CdCl2, 2D sheet, two layers, parallel, Cl over Cd
functional: PBE+D3(BJ)
ionisation energy: 7.99 eV

trigonal ZnHg2STe2 in P3m1
functional: Stillinger-Weber (force field)
Hill-averaged shear modulus GH: 14.76 GPa
isotropic Young's modulus in the Voigt–Reuss–Hill (VRH) scheme: 40.50 GPa
elastic stiffness constant C11: 66.86 GPa
elastic stiffness constant C12: 42.14 GPa
elastic stiffness constant C13: 42.97 GPa
elastic stiffness constant C33: 89.31 GPa

SrLaPd4Ge4 in P4/mmm, 1 + 1 superlattice
functional: r2SCAN meta-GGA
V/N: 19.7 Å³/atom

tetragonal CuNiMnIn in P4/nmm, 1 + 1 superlattice
functional: DFT (PBEsol)
V/N: 13.7 Å³/atom